scattering in proportion to the density of states in r²SCAN with spin-orbit coupling run on K2NaInAs2 (Ibam), temperature: 300, doping: 20 finished: n-type Seebeck coefficient S (n = 10²⁰ cm⁻³, T = 300 K, scattering rate ∝ DOS) = 17 μV K⁻¹, p-type Seebeck coefficient S (10²⁰ cm⁻³, 300 K, DOS-proportional scattering) = 126 μV K⁻¹
scattering in proportion to the density of states in r²SCAN with spin-orbit coupling run on cubic Ca2Pb (dicalcium plumbide) (Fm-3m), temperature: 300, doping: 20 finished: n-type Seebeck coefficient S (n = 10²⁰ cm⁻³, T = 300 K, scattering rate ∝ DOS) = -70 μV K⁻¹, p-type Seebeck coefficient S (10²⁰ cm⁻³, 300 K, DOS-proportional scattering) = 157 μV K⁻¹
scattering in proportion to the density of states in r²SCAN with spin-orbit coupling run on tetragonal NaCuSnSe2 (P4/nmm), temperature: 300, doping: 20 finished: n-type Seebeck coefficient S (n = 10²⁰ cm⁻³, T = 300 K, scattering rate ∝ DOS) = -47 μV K⁻¹, p-type Seebeck coefficient S (10²⁰ cm⁻³, 300 K, DOS-proportional scattering) = 172 μV K⁻¹
scattering in proportion to the density of states in r²SCAN with spin-orbit coupling run on K2AuAlAs2 (P42/m), temperature: 300, doping: 20 finished: n-type Seebeck coefficient S (n = 10²⁰ cm⁻³, T = 300 K, scattering rate ∝ DOS) = -144 μV K⁻¹, p-type Seebeck coefficient S (10²⁰ cm⁻³, 300 K, DOS-proportional scattering) = 111 μV K⁻¹